Task: estimate the r2SCAN result for Ta₃V₂Os₃ [Pmm2, No. 25].
Answer: calculated density 16.33 g cm⁻³, E_coh 7.51 eV atom⁻¹ and electronic density of states at the Fermi level N(EF) 0.51 per eV per atom

Task: estimate the r2SCAN result for Sr₂Ac₂Fe₄O₁₁ [P4/mmm, No. 123].
Answer: calculated density 7.00 g cm⁻³, formation energy ΔEcp relative to the most competing phases 54 meV/atom and E_coh 5.73 eV atom⁻¹

Task: estimate the PBE result for LiBF₄ (lithium borofluoride) [Cmcm, No. 63].
Answer: calculated density 2.33 g cm⁻³, formation energy ΔEcp relative to the most competing phases 21 meV/atom and E_coh 5.04 eV atom⁻¹
As measured, LiBF4 (orthorhombic) has a density of 1.967 g/cm³.

Q: What does PBE give for FeF4 [I41md]?
A: The calculated density is 3.26 g cm⁻³, the formation energy ΔEcp relative to the most competing phases is 12 meV/atom and the E_coh is 3.83 eV atom⁻¹.

Q: What does r²SCAN+U give for CuCoO2 [C2/m]?
A: The calculated density is 6.46 g cm⁻³ and the formation energy ΔEcp relative to the most competing phases is 40 meV/atom.

Task: estimate the r²SCAN+rVV10 result for NaLiS [Pnma].
Answer: calculated density 2.04 g cm⁻³, formation energy ΔEcp relative to the most competing phases -15 meV/atom and E_coh 3.35 eV atom⁻¹

Q: What does PBE give for Na₃AlP₂ [Ibam, No. 72]?
A: The calculated density is 1.91 g cm⁻³, the formation energy ΔEcp relative to the most competing phases is -68 meV/atom and the E_coh is 2.81 eV atom⁻¹.
As measured, it has a density of 1.94 g/cm³ (orthorhombic, calculated from X-ray cell).

Q: What does r2SCAN give for layered perovskite SRO214?
A: The calculated density is 5.88 g cm⁻³, the formation energy ΔEcp relative to the most competing phases is -10 meV/atom, the E_coh is 5.39 eV atom⁻¹ and the electronic density of states at the Fermi level N(EF) is 0.22 per eV per atom.
In the lab, it shows a density of 5.911 g/cm³ (K2NiF4 type).

Q: What does HSE06 give for KNi₂F₆ [I4̄m2, No. 119]?
A: The calculated density is 3.78 g cm⁻³ and the formation energy ΔEcp relative to the most competing phases is 72 meV/atom.

Task: estimate the r²SCAN+rVV10 result for MgPdBr₆ [Fdd2, No. 43].
Answer: calculated density 4.59 g cm⁻³, formation energy ΔEcp relative to the most competing phases -11 meV/atom and E_coh 2.72 eV atom⁻¹

Q: What does r²SCAN+U give for Sr2CoGe2O7 [P-421m]?
A: The calculated density is 4.58 g cm⁻³ and the formation energy ΔEcp relative to the most competing phases is -13 meV/atom.

Task: estimate the r²SCAN+rVV10 result for rocksalt thallium monochloride.
Answer: calculated density 6.18 g cm⁻³ and E_coh 3.01 eV atom⁻¹
When it is measured, the density is 6.37 g/cm³ (NaCl structure). When TlCl (Pm-3m) is measured, the cohesive energy is 121.7 kcal/mol.